1. BaTiO₂ [R3m]: SevenNet-0 (machine-learned potential) ΔE_f -2.29 eV per atom